zirconium (0001) surface by PBEsol -> d-band centre of top-layer Zr relative to the Fermi level 1.35 eV